Computed values

When V$_{16}$SiC$_{4}$ (#12) is calculated with HSE12, the electronic DOS in a window of about ±0.4 eV centered on the Fermi energy is 0.406 states/eV per atom. When a neutral aluminum-on-lanthanum antisite defect (Al$_{\mathrm{La}}$) in La$_{2}$Pd$_{4}$InAl$_{3}$ (#21) (supercell of 30 atoms) is calculated with r2SCAN meta-GGA, the electronic DOS in a window of about ±0.4 eV centered on the Fermi energy is 0.568 states/eV per atom. When gallium replacing indium (Ga$_{\mathrm{In}}$) (6-fold site) in In$_{3}$S$_{4}$ (#141) (1 out of 12) is calculated with HSE06 hybrid DFT, the electronic DOS in a window of about ±0.4 eV centered on the Fermi energy is 0.266 states/eV per atom. We ran AM05 on cobalt replacing platinum (Co$_{\mathrm{Pt}}$) (site 1 of 3) in Zr$_{3}$Pt$_{4}$ (#148) (1 out of 16) and found that its electronic DOS in a window of about ±0.4 eV centered on the Fermi energy is 0.681 states/eV per atom. When ZrPtGe (#186) is calculated with r2SCAN meta-GGA, the electronic DOS in a window of about ±0.4 eV centered on the Fermi energy is 0.241 states/eV per atom. When Au$_{4}$Cu$_{4}$Ge (#139) is calculated with r2SCAN meta-GGA, the electronic DOS in a window of about ±0.4 eV centered on the Fermi energy is 0.287 states/eV per atom. When Ta$_{5}$TiC$_{5}$Si (#8) is calculated with r2SCAN+SOC, the electronic DOS in a window of about ±0.4 eV centered on the Fermi energy is 0.315 states/eV per atom. We ran DFT (PBEsol) on niobium replacing tantalum (Nb$_{\mathrm{Ta}}$) (site 2 of 2) in TaIr (#51) (16.7% Nb doping) and found that its electronic DOS in a window of about ±0.4 eV centered on the Fermi energy is 0.776 states/eV per atom.